Simulation summary

rev-vdW-DF2 predicts that BCl3 adsorbed on the Mo (110) facet has a ZPE change on adsorption of -0.01 eV, a net QTAIM charge on the adsorbate of -0.87 e, a Δφ on adsorption at 1.12 nm² per adsorbate of -0.23 eV and a top harmonic vibrational frequency of the adsorbed species of 575 1/cm.
rev-vdW-DF2 predicts that H2 adsorbed on Si-terminated C54-TiSi2(111) has a ZPE change on adsorption of 0.03 eV, a net QTAIM charge on the adsorbate of -0.01 e, a Δφ on adsorption at 1.36 nm² per adsorbate of 0.00 eV and a top harmonic vibrational frequency of the adsorbed species of 4270 1/cm.